First-principles data

| Formula | Space group | Case | Functional | Volume [Å³ per atom] |
|---|---|---|---|---|
| hexagonal In₄O₄SeS | No. 187 | (0001) plane strained biaxially by -0.5% | SevenNet-0 (machine-learned potential) | 16 |